Compound & Symmetry & experiment & Functional & Remark & Result \\
\hline
YCuS2 & P2_12_12_1, no. 19 & - & r²SCAN & - & first-order pressure coefficient of the electronic gap -5.5 meV/GPa; calculated ∂Eg/∂(ln V) 0.44 eV; calculated dE_g^dir/d ln V 0.44 eV; bulk modulus B 79.4 GPa \\
Ba2Cu2FeF12 & P-1, no. 2 & - & r2SCAN+U & - & first-order pressure coefficient of the electronic gap -2.4 meV/GPa; calculated ∂Eg/∂(ln V) 0.15 eV; calculated dE_g^dir/d ln V 0.14 eV; volume dependence of the magnetic moment, ∂ln m/∂ln V -0.01; bulk modulus B 63.8 GPa \\
rock-salt HoN & - & - & r²SCAN & 4f levels left out & first-order pressure coefficient of the electronic gap -12.4 meV/GPa; calculated ∂Eg/∂(ln V) 2.23 eV; calculated dE_g^dir/d ln V 3.08 eV; bulk modulus B 180 GPa \\
diopside (CaMgSi2O6) & C2/c, no. 15 & bulk modulus 113.5 GPa (clinopyroxene, 298 K) & r²SCAN & - & first-order pressure coefficient of the electronic gap 61.8 meV/GPa; calculated ∂Eg/∂(ln V) -6.92 eV; calculated dE_g^dir/d ln V -6.92 eV; bulk modulus B 112 GPa \\